Computed values

We ran r²SCAN+rVV10 on Rb2AgLuCl6 (rubidium silver lutetium chloride) in Fm-3m and found that its Rb-site Vzz is 0.00 ×10²¹ V/m², its Ag-site Vzz is 0.00 ×10²¹ V/m², its Lu-site Vzz is 0.00 ×10²¹ V/m², its Cl-site Vzz is 5.89 ×10²¹ V/m², its Cl-site field-gradient asymmetry parameter is 0.00 and its absolute value of the nuclear quadrupole coupling constant of chlorine is 11.6 MHz. When Na2CdSn in P63/mmc is calculated with DFT-r2SCAN, the Na-site Vzz is -0.20 ×10²¹ V/m², the Na-site field-gradient asymmetry parameter is 0.00, the absolute value of the nuclear quadrupole coupling constant of sodium is 0.512 MHz, the highest NQR transition frequency for Na is 0.256 MHz, the Cd-site Vzz is 18.2 ×10²¹ V/m² and the Cd-site field-gradient asymmetry parameter is 0.00. We ran DFT-r2SCAN on the La-Ni-Cu-Zn compound LaNiCuZn in R3m and found that its La-site Vzz is -6.68 ×10²¹ V/m², its La-site field-gradient asymmetry parameter is 0.00, its absolute value of the nuclear quadrupole coupling constant of lanthanum is 33.3 MHz, its highest NQR transition frequency for La is 7.13 MHz, its Ni-site Vzz is 6.08 ×10²¹ V/m² and its Ni-site field-gradient asymmetry parameter is 0.00. We ran DFT-r2SCAN on the Ac-Ni-Zn compound AcNiZn2 in Cmcm and found that its Ac-site Vzz is 14.1 ×10²¹ V/m², its Ac-site field-gradient asymmetry parameter is 0.44, its Ni-site Vzz is 7.09 ×10²¹ V/m², its Ni-site field-gradient asymmetry parameter is 0.10, its absolute value of the nuclear quadrupole coupling constant of nickel is 27.8 MHz and its highest NQR transition frequency for Ni is 13.9 MHz. When the La-In-Sn compound La12In3Sn in P4/mmm is calculated with DFT-r2SCAN, the Sn-site Vzz is 0.07 ×10²¹ V/m² and the Sn-site field-gradient asymmetry parameter is 0.00. We ran r²SCAN+rVV10 on KPbScCl6 in P-31c and found that its Sc-site Vzz is -0.016 ×10²¹ V/m², its Sc-site field-gradient asymmetry parameter is 0.00, its absolute value of the nuclear quadrupole coupling constant of scandium is 0.086 MHz, its highest NQR transition frequency for Sc is 0.018 MHz, its Cl-site Vzz is -5.52 ×10²¹ V/m² and its Cl-site field-gradient asymmetry parameter is 0.47. We ran r²SCAN+rVV10 on C11H16Cl2N2OPdS in P-1 and found that its O-site Vzz is -18.9 ×10²¹ V/m², its O-site field-gradient asymmetry parameter is 0.83, its absolute value of the nuclear quadrupole coupling constant of oxygen is 11.7 MHz, its highest NQR transition frequency for O is 3.18 MHz, its S-site Vzz is -15.9 ×10²¹ V/m² and its S-site field-gradient asymmetry parameter is 0.78. We ran DFT-r2SCAN on the Zr-Zn-Ga compound ZrZn2Ga3 in Cmmm and found that its Zr-site Vzz is 1.02 ×10²¹ V/m², its Zr-site field-gradient asymmetry parameter is 0.21, its absolute value of the nuclear quadrupole coupling constant of zirconium is 4.34 MHz, its highest NQR transition frequency for Zr is 1.29 MHz, its Zn-site Vzz is -1.32 ×10²¹ V/m² and its Zn-site field-gradient asymmetry parameter is 0.82. When the Sr-Ca-Cu compound SrCa2Cu2 in P4/mbm is calculated with DFT-r2SCAN, the Sr-site Vzz is 2.40 ×10²¹ V/m², the Sr-site field-gradient asymmetry parameter is 0.00, the absolute value of the nuclear quadrupole coupling constant of strontium is 17.7 MHz, the highest NQR transition frequency for Sr is 2.95 MHz, the Ca-site Vzz is 1.97 ×10²¹ V/m² and the Ca-site field-gradient asymmetry parameter is 0.28. When La2Rh6SnB (lanthanum rhodium tin boride) in R-3m is calculated with DFT-r2SCAN, the La-site Vzz is 3.14 ×10²¹ V/m², the La-site field-gradient asymmetry parameter is 0.00, the absolute value of the nuclear quadrupole coupling constant of lanthanum is 15.6 MHz, the highest NQR transition frequency for La is 3.35 MHz, the Rh-site Vzz is -7.44 ×10²¹ V/m² and the Rh-site field-gradient asymmetry parameter is 0.87. We ran r²SCAN+rVV10 on AlRb2BS4 in Fddd and found that its S-site Vzz is 9.98 ×10²¹ V/m², its S-site field-gradient asymmetry parameter is 0.67, its absolute value of the nuclear quadrupole coupling constant of sulfur is 16.7 MHz and its highest NQR transition frequency for S is 8.98 MHz. We ran DFT-r2SCAN on BaPd3Ga2 in P6/mmm and found that its Ba-site Vzz is 12.0 ×10²¹ V/m², its Ba-site field-gradient asymmetry parameter is 0.00, its absolute value of the nuclear quadrupole coupling constant of barium is 68.6 MHz, its highest NQR transition frequency for Ba is 34.3 MHz, its Pd-site Vzz is 6.51 ×10²¹ V/m² and its Pd-site field-gradient asymmetry parameter is 0.54. We ran r²SCAN+rVV10 on RbTlAgCl6 in C2 and found that its Rb-site Vzz is -1.86 ×10²¹ V/m², its Rb-site field-gradient asymmetry parameter is 0.29, its absolute value of the nuclear quadrupole coupling constant of rubidium is 6.00 MHz, its highest NQR transition frequency for Rb is 3.04 MHz, its Tl-site Vzz is -13.1 ×10²¹ V/m² and its Tl-site field-gradient asymmetry parameter is 0.93. We ran DFT-r2SCAN on CaAuSi (calcium gold silicide) in Pnma and found that its Ca-site Vzz is 0.35 ×10²¹ V/m², its Ca-site field-gradient asymmetry parameter is 0.56, its absolute value of the nuclear quadrupole coupling constant of calcium is 0.345 MHz, its highest NQR transition frequency for Ca is 0.071 MHz, its Si-site Vzz is 2.79 ×10²¹ V/m² and its Si-site field-gradient asymmetry parameter is 0.01. When Au2Bi2Sb (gold bismuth antimonide) in R-3m is calculated with r²SCAN+rVV10, the Bi-site Vzz is -2.15 ×10²¹ V/m², the Bi-site field-gradient asymmetry parameter is 0.00, the absolute value of the nuclear quadrupole coupling constant of bismuth is 21.9 MHz, the highest NQR transition frequency for Bi is 3.65 MHz, the Sb-site Vzz is 3.14 ×10²¹ V/m² and the Sb-site field-gradient asymmetry parameter is 0.00. We ran DFT-r2SCAN on Ni12Al4C in P4/mmm and found that its C-site Vzz is 0.44 ×10²¹ V/m² and its C-site field-gradient asymmetry parameter is 0.00. When InAl2F9 (indium aluminum fluoride) in P321 is calculated with DFT-r2SCAN, the In-site Vzz is -6.87 ×10²¹ V/m², the In-site field-gradient asymmetry parameter is 0.00, the absolute value of the nuclear quadrupole coupling constant of indium is 128 MHz, the highest NQR transition frequency for In is 21.4 MHz, the Al-site Vzz is -0.05 ×10²¹ V/m² and the Al-site field-gradient asymmetry parameter is 0.00. We ran DFT-r2SCAN on the Ca-Mg-Ga-Al compound Ca2MgGa3Al4 in P-4m2 and found that its Ca-site Vzz is -1.01 ×10²¹ V/m², its Ca-site field-gradient asymmetry parameter is 0.94, its absolute value of the nuclear quadrupole coupling constant of calcium is 0.995 MHz, its highest NQR transition frequency for Ca is 0.193 MHz, its Mg-site Vzz is -1.45 ×10²¹ V/m² and its Mg-site field-gradient asymmetry parameter is 0.00. When (C4H4N2)(C6H2O4Cl2) in P-1 is calculated with r²SCAN+rVV10, the N-site Vzz is -9.15 ×10²¹ V/m², the N-site field-gradient asymmetry parameter is 0.47, the absolute value of the nuclear quadrupole coupling constant of nitrogen is 4.52 MHz, the highest NQR transition frequency for N is 3.92 MHz, the Cl-site Vzz is 36.2 ×10²¹ V/m² and the Cl-site field-gradient asymmetry parameter is 0.14. When the Sr-Cu-Zn-Ga compound SrCuZn2Ga in Imm2 is calculated with DFT-r2SCAN, the Sr-site Vzz is 1.98 ×10²¹ V/m², the Sr-site field-gradient asymmetry parameter is 0.28, the absolute value of the nuclear quadrupole coupling constant of strontium is 14.6 MHz, the highest NQR transition frequency for Sr is 2.42 MHz, the Cu-site Vzz is 1.56 ×10²¹ V/m² and the Cu-site field-gradient asymmetry parameter is 0.01. We ran DFT-r2SCAN on Ag2RhV2S6 in P-1 and found that its Ag-site Vzz is -20.8 ×10²¹ V/m², its Ag-site field-gradient asymmetry parameter is 0.04, its Rh-site Vzz is -7.62 ×10²¹ V/m², its Rh-site field-gradient asymmetry parameter is 0.75, its V-site Vzz is 4.11 ×10²¹ V/m² and its V-site field-gradient asymmetry parameter is 0.42. We ran r²SCAN+rVV10 on C6H3Cl2OTl in P2_1/c and found that its Tl-site Vzz is -13.4 ×10²¹ V/m², its Tl-site field-gradient asymmetry parameter is 0.17, its O-site Vzz is 13.2 ×10²¹ V/m², its O-site field-gradient asymmetry parameter is 0.64, its absolute value of the nuclear quadrupole coupling constant of oxygen is 8.15 MHz and its highest NQR transition frequency for O is 2.29 MHz. When MnV3Se6 (manganese vanadium selenide) in R3 is calculated with DFT-r2SCAN, the Mn-site Vzz is 0.66 ×10²¹ V/m², the Mn-site field-gradient asymmetry parameter is 0.00, the absolute value of the nuclear quadrupole coupling constant of manganese is 5.29 MHz and the highest NQR transition frequency for Mn is 1.59 MHz. We ran r²SCAN+rVV10 on AsPS3 in Ima2 and found that its As-site Vzz is -17.5 ×10²¹ V/m², its As-site field-gradient asymmetry parameter is 0.41, its absolute value of the nuclear quadrupole coupling constant of arsenic is 131 MHz, its highest NQR transition frequency for As is 67.5 MHz, its P-site Vzz is -4.48 ×10²¹ V/m² and its P-site field-gradient asymmetry parameter is 0.48.